DFT results

Task: estimate the HSE06+D3(BJ) result for C13H10N4Se5 [C2].
Answer: calculated minimum direct band gap 1.409 eV and directional harmonic mean hole mass ⟨1/mh*⟩⁻¹ 1.206 m_e

Task: estimate the DFT-r2SCAN result for KH3NBr [P2_1].
Answer: calculated minimum direct band gap 4.680 eV

Task: estimate the DFT-r2SCAN result for In2Al5As4Sb3 [R3m] (-0.75% strain applied along the [0001] axis) (remark: doubtful: the gap is so narrow that the bands may be crossed or inverted).
Answer: calculated minimum direct band gap 0.095 eV

Task: estimate the GW (G₀W₀@HSE06) result for AgCdAlTe3 [Cm] (+1.6% (001) biaxial strain, out-of-plane dimension fixed).
Answer: calculated minimum direct band gap 1.538 eV

Measurements on unstrained MgSiO3 (enstatite, Pbca) find a band gap of 8.8 eV (300 K, normal-incidence specular reflectance).
Task: estimate the DFT-HSE06 result for magnesium metasilicate (MgSiO3) [Pbca] (under +1.5% shear between [010] and [001]).
Answer: calculated minimum direct band gap 6.680 eV

Task: estimate the TASK result for CuNCO [Cm] (+2.4% strain applied along the [010] axis).
Answer: calculated minimum direct band gap 3.366 eV

Task: estimate the DFT-HSE06 result for Ta4Rh5P5 [I-4] (at 4 GPa).
Answer: calculated minimum direct band gap 1.880 eV and directional harmonic mean hole mass ⟨1/mh*⟩⁻¹ 0.860 m_e

Q: What does WC give for MgCd2Hg2Te5 [Cm]?
A: The calculated minimum direct band gap is 0.427 eV.

Task: estimate the DFT-HSE06 result for SrO3 [P-42_1m].
Answer: calculated minimum direct band gap 4.753 eV, G_VRH 39.84 GPa, aggregate Young's modulus Y (VRH) 101.1 GPa, C11 127.6 GPa, C12 81.67 GPa and C13 23.70 GPa

Task: estimate the DSH result for K2CuAuC4 [P4/mmm].
Answer: calculated minimum direct band gap 4.263 eV

Q: What does DFT-HSE06 give for Pb4CdS4Se [R3m]?
A: The calculated minimum direct band gap is 1.013 eV.

Task: estimate the DFT-HSE06 result for In3BP4 [Imm2] (remark: doubtful).
Answer: calculated minimum direct band gap 0.581 eV

Task: estimate the DFT-HSE06 result for ordered Cs1.5Na0.5S [P-4m2].
Answer: calculated minimum direct band gap 2.711 eV

Q: What does DFT-HSE06 give for AgAlHfSe4 [I-4]?
A: The calculated minimum direct band gap is 3.040 eV and the directional harmonic mean hole mass ⟨1/mh*⟩⁻¹ is 1.192 m_e.

Q: What does SCAN give for MgCdSTe [R3m]?
A: The calculated minimum direct band gap is 0.742 eV.

Task: estimate the DFT-HSE06 result for LiLuNiPb [F-43m] (+1.5% (001) biaxial strain).
Answer: calculated minimum direct band gap 0.901 eV, directional harmonic mean hole mass ⟨1/mh*⟩⁻¹ 0.176 m_e, strain energy 3.556 meV per atom and half-trace of the in-plane stress tensor (compression negative) 2.135 GPa